DFT results

Within RPBE, the C interstitial in titanium monosilicide (space group Pnma, orthorhombic) (remark: not checked against measurements) is found to have a formation energy above that of the most favorable C site, at the Si-rich extreme where the formation energy of a native defect falls to zero of 0.09 eV. Within r2SCAN, a complex of the C interstitial and a vacancy on the Ti sublattice in pentatitanium trisilicide (space group P63/mcm, hexagonal) (vacancy on the 6g Ti site) (remark: not checked against measurements; a lower pair with a displaced host atom isn't counted; probably only metastable against splitting into two defects) is found to have a formation energy above that of the most favorable C site, at the Ti-rich extreme where the formation energy of a native defect falls to zero of 4.80 eV, a formation energy above that of the most favorable C site, at the Si-rich extreme where the formation energy of a native defect falls to zero of 3.23 eV and a formation energy above that of the most favorable C site, for chemical potentials at the middle of their allowed range of 4.01 eV. The rearranged defect that began as C on Ca's site in CaAl2 (space group Fd-3m, cubic) was studied in r2SCAN (remark: not checked against measurements; a host atom left its site as it relaxed), where its formation energy above that of the most favorable C site, at the Al-rich extreme where the formation energy of a native defect falls to zero equals 0.34 eV, its formation energy above that of the most favorable C site, at the Ca-rich extreme where the formation energy of a native defect falls to zero equals 2.62 eV and its formation energy above that of the most favorable C site, for chemical potentials at the middle of their allowed range equals 1.48 eV.